First-principles data

When K on Ti's site in macedonite (PbTiO3) is calculated with DD-RSH-CAM (remark: this charge state isn't settled), the distance from the K atom to its nearest neighbour, O (charge -1) is 2.38 Å, the displacement of the K atom from the lattice site (charge -1) is 0.34 Å, the distance from the K atom to its nearest neighbour, O (charge -3) is 2.31 Å and the displacement of the K atom from the lattice site (charge -3) is 0.27 Å.
We ran DD-RSH-CAM on the K_Ge defect in argutite (GeO2) and found that its distance from the K atom to its nearest neighbour, O (charge +3) is 2.25 Å, its displacement of the K atom from the lattice site (charge +3) is 0.94 Å, its distance from the K atom to its nearest neighbour, O (charge +2) is 2.25 Å, its displacement of the K atom from the lattice site (charge +2) is 0.88 Å, its distance from the K atom to its nearest neighbour, O (charge -1) is 2.15 Å and its displacement of the K atom from the lattice site (charge -1) is 0.42 Å.